Simulation summary

Formula	Symmetry	Case	Functional	Remark	Result
CsYCdSe3(0 1 0) slab	No. 63	-	r2SCAN+rVV10	-	surface energy 0.32 J/m²
rubidium calcium tantalate	No. 123	-	hybrid DFT (HSE06)	-	calculated band gap 3.72 eV
RaAg2GeS4	No. 121	-	an optimally tuned hybrid (PBE-based, with a spin-orbit correction)	-	calculated excess of the least direct gap over the band gap, by the optimally tuned hybrid 0.61 eV
LaRhC2(1 1 1) slab	No. 76	-	DFT (r2SCAN)	-	surface energy 1.22 J/m²
Li2CaSn4	No. 139	-	DFT (r2SCAN)	-	volume 24.5 Å³ per atom
BaSrInNbO6	No. 216	-	DFT (r2SCAN)	-	density 6.27 g/cm³; energy above competing phases 23 meV/atom; cohesive energy 5.83 eV/atom
Al2BiSb	No. 122	-	r2SCAN+rVV10	-	density 5.24 g/cm³; energy above competing phases 14 meV/atom; cohesive energy 3.31 eV/atom
Ca3Ge4	No. 176	-	DFT (r2SCAN)	-	energy of the cheapest swap of two unlike atoms 2.18 eV
MoMn16Rh15Si16	No. 8	-	DFT (r2SCAN)	the magnetic order is undecided	net moment 1.25 μB per atom
Hf2SnB(10-10) slab	No. 194	-	DFT (r2SCAN)	-	work function 4.11 eV
Ge2As2Se5	No. 164	-	DFT (r2SCAN)	-	energy of formation -0.10 eV per atom
TaBe3(0001) slab	No. 166	-	DFT (r2SCAN)	on the TaBe2 side of (0001), next to Be and Ta	barrier to splitting adsorbed H2 in r2SCAN 0.13 eV; energy of H2's fragments side by side in r2SCAN -1.15 eV; transition-state energy for splitting H2 in r2SCAN -0.33 eV
MgZn	No. 51	-	DFT (r2SCAN)	-	bulk modulus 58 GPa
TiPtZn2(2 2 1) slab	No. 216	-	DFT (r2SCAN)	-	surface energy 1.75 J/m²
La4SiO2	No. 139	-	DFT (r2SCAN)	-	volume 21.8 Å³ per atom
DyCuIn(1 1 0) slab	No. 216	slab: large	BEEF-vdW, on RPBE's structures	-	adsorption energy of Cl by BEEF-vdW -2.74 eV; adsorption energy of OH by BEEF-vdW -2.11 eV; adsorption energy of Cl less that of OH by BEEF-vdW -0.63 eV